Calculations on a Tc atom occupying a Ti lattice site in tetragonal strontium titanate (#140) (charge +2, spin 1/2, about C1 symmetry, nucleus: O with 1 Ti at 1.96 Å, 1 Tc at 1.98 Å and 2 Sr at 2.73 to 2.75 Å, 1.98 Å from the atom with the most spin) with DD-PBE0 on HSE06 geometries (remark: some of the distortion may be the host's own) yield an isotropic ¹⁷O hyperfine constant A_iso of -0.97 MHz, a ¹⁷O anisotropic hfi parameter (A∥ − a)/2 of -7.76 MHz, a ¹⁷O quadrupolar coupling constant CQ of -2.90 MHz and a Voronoi spin population of the atom of 0.052 electrons.
With rev-vdW-DF2, we obtain for Si₂Cl₆ on Si-precovered (13.7 nm⁻²), Si-terminated NbSi₂(101̄2) (slab area 1.53 × 10⁻¹⁴ cm² per cell) (remark: the layer has a lower arrangement that the search missed) a r_max(Cl–Si), adsorbate-internal bonds of 2.06 Å and a d(Si–Si) in the adsorbate of 2.35 Å.
With r2SCAN, we obtain for Y on Ru's site in amorphous Ru70Ta30 (mean over sites) (remark: this method missed its lab check; a learned potential made the glass; some hops differ from the host atom's; only 1 site gave a value; sites were chosen for an easy hop of the host's atom) a vacancy-hop activation energy relative to Ru self-diffusion (migration barrier difference minus binding energy) of -2.34 eV.
Calculations on intact adsorbed HfCp(NMe2)3 on clean Ta(110) (θ = 0.81 nm⁻²) with r2SCAN on r2SCAN+rVV10 geometries (remark: partly dissociated, with a bond stretched by over 18%) yield a work function after adsorption of 3.09 eV.
Calculations on ZnTe (F-43m) with I on 1.56% of the Te sites (2.8×10²⁰ cm⁻³) (periodic array of neutral dopants, at the undoped r2SCAN+rVV10 lattice, no spin-orbit coupling) with r2SCAN (remark: not checked against measurements) yield a number of conduction-band electrons per donor of 1.
Calculations on the recoil ejection of Br from the surface of initially bare amorphous HfO2, then modified (added HBr: 0.8 per nm²) (kick along the outward normal to the Br atom, which has 1 Br-Hf bond to the surface and is outermost, 1.19 nm² cell at 0 K) with HSE06 on r2SCAN geometries (remark: not checked against measurements; a learned potential made the glass) yield a ΔE for removal of neutral Br to infinity (all atoms frozen) of 4.86 eV.
Calculations on interstitial I in Ni3Al (Pm-3m) (another low site, I takes a site of Al and pushes that atom out, I next to 12 Ni, one Al atom moved from its own site to a site of Ni, host Ni displaced off the lattice sites, 0.04 Å from the nearest ideal Al site) with r2SCAN+rVV10 on rescaled r2SCAN geometries (remark: not checked against measurements; run without spin, though r2SCAN would give the crystal moments; the lowest interstitial has a host atom off its site, which may take a high barrier to reach; the small cell strains the interstitial, raising its energy) yield a relative energy (above r2SCAN's most stable site, which has I next to 12 Ni, one Al atom moved from its own site to a site of Ni, host Ni displaced off the lattice sites; without zero-point energy) of 0.06 eV.
With r2SCAN, we obtain for wurtzite GaN with Be on 8.33% of the cation sites and Hf on 8.33% of the cation sites (stress-free, one quasi-random Ga40Be4Hf4N48 cell, single domain) (remark: not checked against measurements) an elastic modulus C11 of 334 GPa, an elastic modulus C12 of 130 GPa, an elastic modulus C13 of 105 GPa, an elastic modulus C33 of 346 GPa and an elastic modulus C44 of 90 GPa.
Calculations on RhCl₃ on the Al/Rh-terminated (110) surface of RhAl at an initial H coverage of 11.9 atoms nm⁻² (slab area 1.01 × 10⁻¹⁴ cm² per cell) with r2SCAN+rVV10//rev-vdW-DF2 (remark: the same calculation in rev-vdW-DF2 missed its lab check on clean surfaces; it may split as it lands) yield a surface binding energy of the adsorbate, Eb (negative if bound) of -4.71 eV.
Calculations on aqueous-phase scission of the silicon–oxygen bond in Si(OH)₂F-OSiH₃ (a molecular model for SiO₂) by the HF₂⁻ ion (cluster-continuum, 1 added explicit waters, etchant at 1 M, addition–elimination via an adduct) with LC-ωPBE-D3(BJ)/SMD//B3LYP-D4 (remark: this method missed its lab check; with so few waters the barrier may be far off) yield a Gibbs energy of activation at 25 °C taken as the largest increase from the reactants or any preceding minimum of 40.0 kJ/mol and a decadic logarithm of the Eyring–Polanyi rate per bond in s⁻¹ at 25 °C with etchant at 1 mol dm⁻³ of 5.8.
With r2SCAN, we obtain for the recoil ejection of TiF from the surface of fluorinated anatase TiO2(101), with 5.2 terminal F and 5.2 bridging F per nm² (collective kick of the TiF unit (shared ligands in) along the surface normal, outward, 5 Ti–O and 1 F–Ti bonds to the surface, Ti at −2.80 Å relative to the highest atom, 1.16 nm² cell, 0 K) a mean length of its Ti–O bonds with the surface prior to the kick of 1.94 Å, a d(F–Ti) for the bond to the surface before the kick of 1.99 Å, a Ti-F bond length within the group before the kick of 1.99 Å, a pre-recoil total Bader charge of the fragment of 1.62 e, an atoms-in-molecules (AIM) charge on the kicked Ti before the impulse of 2.30 e and a mean Bader charge on the bonded O neighbors before the kick of -1.14 e.
Calculations on the band of the symmetric Si-O stretch of O bonded to C and Si (mixed with the symmetric Si-O stretch of O bonded to two Si; one mode per cell) at the reacting site after the step O-H* + SiPh(OMe)3 → O-SiPh(OMe)2* + MeOH on amorphous SiO2 with 4.1 OH per nm² (1.5 nm² cell) with r2SCAN+rVV10 (remark: one small patch, and a learned potential made the glass; the product may have lower forms) yield an average length of the bonds undergoing the stretching vibration of 1.645 Å, a bond-parallel Cartesian force constant k∥ between the two bonded atoms of 23.2 eV/Å² and a portion of the band attributable to the stated motion of 46 %.
With PBEsol on HSE06 geometries, we obtain for a complex of a C atom occupying a N lattice site and a Si atom occupying a B lattice site in zinc-blende boron nitride (charge +1, spin 1/2, about C3v symmetry, nucleus: N with 4 B at 1.56 to 1.58 Å, 2.43 Å from the atom with the most spin, mean of 3 alike) (remark: probably depends on the cell's size) an isotropic ¹⁴N hfcc of 2.27 MHz, a ¹⁴N anisotropic hyperfine constant b (A∥ = a + 2b) of 3.04 MHz, a ¹⁴N quadrupole coupling constant e²qQ/h of 0.33 MHz and a Voronoi spin population of the atom of 0.049 electrons.
Calculations on As on Ga's site in CuAu-I ordered InGaAs2 (P-4m2) (net spin 1 μB at charge +1 and 0 μB at charge 0) with HISS (remark: such barriers missed their lab check, and real ones can be far lower) yield a classical electron-capture energy barrier from the crossing of the configuration-coordinate curves, initial charge +1 of 0.01 eV, a ΔEb for e⁻ capture (Marcus), initial charge state +1 of 0.01 eV, a classical hole capture barrier at charge 0 from the configuration coordinate diagram of 0.81 eV and an activation barrier for capture of a hole at charge 0, Marcus model of 0.69 eV.
With LC-ωPBE-D3(BJ)/SMD//B3LYP-D4, we obtain for the aqueous oxidation of the Si-Si bond of Si(OH)3-SiH(SiH3)2 (a cluster model of silicon) by H2O2 (3 further explicit waters, etchant at 1 mol/L, multistep oxidation) (remark: this method missed its lab check; in ωB97M-V/SMD it lies below a neighboring minimum, so is no barrier from that side) a G_rel of the Si–O bond-forming, H-transfer transition state TS1 (25 °C, zero at separated reactants) of 75.6 kJ/mol.
Calculations on a complex of an As atom occupying a Si lattice site and N in an interstitial position in 4H-silicon carbide (4H polytype, charge 0, C1 symmetry, local vibrational mode: the 2nd highest of 2) with HSE06 at r2SCAN's lattice (remark: may lie within the host's longitudinal optical band) yield a harmonic vibrational frequency of 993 cm^-1.
With r2SCAN, we obtain for a complex of a Ga atom occupying a Zr lattice site and a Hf atom occupying a Zr lattice site in monoclinic zirconia (#14) (charge state -1) a Bader charge of one Zr atom 4.6 Å from the defect center of 2.66 e and a Bader charge of one Zr atom 5.2 Å from the defect center of 2.66 e.
With HSE06, we obtain for a Re atom occupying a Hf lattice site in ordered Hf₀.₅Zr₀.₅O₂ (#65) a no-phonon line energy for electron trapping by the defect in charge state +1 of 2.84 eV, a relaxation energy for electron capture in charge state +1 of 0.99 eV, an average phonon energy ⟨ħω⟩ for electron trapping at a defect of charge +1 of 82 meV, a lower bound on the HR factor for electron capture at charge +1 of 12.1, a classical CC-diagram barrier to nonradiative electron trapping by a defect of charge +1 of 0.87 eV and a free-to-bound emission peak (radiative electron capture, initial q = +1) of 1.85 eV.
With HSE06 on r2SCAN geometries, we obtain for an O atom (bonded to 2 In and 1 Zn; 3.07 Å from the defect) at an O vacancy (charge 0; the missing O was bonded to 3 In; nearest metals In at 1.6 Å, In at 1.9 Å, In at 2.1 Å, In at 3.6 Å and In at 3.6 Å) in a-In-Zn-O (cation ratio In:Zn = 5:1) (remark: such values missed their lab check; a learned potential made the glass) a ¹⁷O NMR quadrupolar coupling parameter C_Q of 2.45 MHz.
Calculations on the reaction MoF5* → MoF4* + F* on Mo(110) precovered with 10.7 CO per nm² (1.12 nm² cell) with rev-vdW-DF2 (remark: this method missed its lab check on clean surfaces' barriers; it binds differently on the clean surface) yield a change in transition-state energy from the clean surface, with both energies relative to the gas of 2.82 eV.
Calculations on a Si vacancy with added H near the interface of SiO2 on Si0.75Ge0.25(001) strained to Si (at a depth of 0.9 Å in the Si₀.₇₅Ge₀.₂₅ from interface 1) with r2SCAN (remark: one site in one model; the defect moves or rebonds away from this site; includes a wider rearrangement of the stack; the passivant doesn't stay bonded at the defect; not checked against measurements) yield a final-minus-initial energy of the passivation reaction, exchanging atoms with molecular H₂, at EF = Ev + Eg/2 of Si₀.₇₅Ge₀.₂₅ of -0.65 eV.
Calculations on interstitial hydrogen in amorphous InGaZnO₄ quenched at 3 K/ps (sample average) with HISS + transition-state theory with r2SCAN prefactors (remark: a learned potential made the glass; the activation energy is too high, to judge by measurements) yield a log10 of the defect diffusion coefficient in cm²/s for charge state +1 at 100 °C of -18.3, a log10 of the defect diffusion coefficient in cm²/s for charge state +1 at 200 °C of -14.8 and a log10 of the defect diffusion coefficient in cm²/s for charge state +1 at 300 °C of -12.5.
With r2SCAN+rVV10, we obtain for a C atom (bonded to 3 H and C; 3.4 Å above the adsorbate-free surface's top heavy atom) of intact adsorbed AlEt3 on bare Co(0001) (coverage 1.19 per nm²) (remark: partly dissociated, with a bond stretched by over 18%; at best metastable, as a reacted form is lower) a length of the shortest carbon–hydrogen bond of 1.09 Å, a d_max(C–H) of 1.10 Å and a bonded C–C distance of 1.53 Å.
With rev-vdW-DF2//r2SCAN+rVV10, we obtain for the etch step *OH + *OH → *O + H2O(g) (H2O forming from OH and a neighbouring OH; once the site has reacted with 2 HBr) on bare rutile SnO2(110) (1.29 nm² cell) (remark: not checked against measurements; sensitive to the slab's thickness; the initial surface may have a lower form) a kinetic barrier of 2.14 eV and a backward barrier from the surface-bound products of 0.68 eV.
With HSE06 ΔSCF, we obtain for an O atom (bonded to 1 H at 0.97 Å, 1 Si at 1.67 Å and 1 Zn at 2.05 Å; bonded to the added H; at the interface) at interstitial H (charge +1; 0.6 Å into the amorphous SiO2 from the interface) in a stack of SiO₂ on InGaZnO₄ (both amorphous) (remark: atoms' shifts narrowly missed their lab check; one small model of the interface) an O 1s binding energy shift with respect to the same atom without the defect of 3.68 eV.
With PBEsol, we obtain for polar orthorhombic ZrO₂ with Ce substituting for 12.5% of the cations (biaxially strained (-2%) (001) film, single Zr₂₈Ce₄O₆₄ SQS, coherent polarization reversal, O-crossing path through Pbcm (cation planes traversed)) (remark: the same calculation in r2SCAN+rVV10 missed its lab check; real films switch at far lower fields) an Ec,int from the path's maximum slope, forward direction of 14.7 MV/cm and an intrinsic Ec from the steepest slope of the path (backward) of 13.9 MV/cm.
With PBEsol ΔSCF on r2SCAN+rVV10 geometries, we obtain for a surface O atom (bonded to H and 2 Al, and to Zr of the adsorbate; level with the adsorbate-free surface's top heavy atom) beside the adsorbed product of the step O-H* + O-ZrCl3* → (O)2ZrCl2* + HCl (earlier: ZrCl4 binds at O-H and loses Cl as HCl) on hydroxylated α-Al2O3(0001), with 15.3 bridging OH per nm² (coverage 0.73 per nm²) (remark: its lab check passed, but had no case like this; the product may have lower forms) an O 1s binding energy shift relative to the substrate peak of 1.97 eV.
Calculations on the transition state for diffusion of O into the Si-terminated tetragonal WSi2(112) surface (the most weakly bound atom of an adsorbed layer of 4.8 O atoms/nm² (4 per cell), with the others left on the surface, between its most stable site on the surface and that up to 2.15 Å deep) with rev-vdW-DF2 (remark: the saddle leads to a state with another adatom moved) yield a height of the oxygen atom over the uppermost atoms of the pristine surface of -0.91 Å and a minimum separation between this O and the remaining O adatoms of 2.61 Å.
With HSE06, we obtain for an N dangling bond (backed by two Si) with added OH near the interface of nitrided SiO2 on Si(001) (2.0 Å into the amorphous SiO2 from interface 2) (remark: one site in one model; shallow levels aren't counted; a lower structure may be missing) a stable charge state throughout the Si band gap of 0.00 e.
Calculations on a gain peak (mostly the rock of CH3 bonded to C) in the infrared difference spectrum (after less before, reacting groups only, field normal to the surface, 20 cm-1 line width) of the step SiH3(NiPr2) → SiH3* + NiPr2* on clean Ru(0001) (computational cell 1.0 nm² in area) with r2SCAN+rVV10 (remark: such values missed their lab check in r2SCAN+rVV10; the product may have lower forms) yield a harmonic frequency of 1132 cm^-1.
Calculations on the reaction Si2H6(g) → SiH3* + SiH3* (dissociative adsorption; SiH3 goes to the Ge atom and SiH3 to the Ga atom) at the two atoms of one dimer (bare Ge and bare Ga) on otherwise H-saturated Ge(001)(2×1) (slab model with a 2.56 nm² lateral cell) with r2SCAN+rVV10 (remark: this method missed its lab check on barriers) yield an activation barrier relative to the adsorbed state of 0.61 eV, a transition-state energy relative to the separated reactants of 0.17 eV, an Ea,rev of 1.31 eV and an overall kinetic barrier (largest cumulative energy climb between any state and a later one) of 0.61 eV.
Calculations on an O atom (bonded to 4 Zn; 2.79 Å from the defect) at an O vacancy holding one H (charge +1; as H on metal; the missing O was bonded to 1 In and 2 Zn; nearest metals Zn at 1.8 Å, In at 2.1 Å, Zn at 2.4 Å, Zn at 3.4 Å and Zn at 3.5 Å) in a-In-Zn-O (cation ratio In:Zn = 1:1) with HSE06 on r2SCAN geometries (remark: such values missed their lab check; a learned potential made the glass; the structure isn't a minimum in HSE06) yield a ¹⁷O NMR quadrupolar coupling parameter C_Q of 3.24 MHz.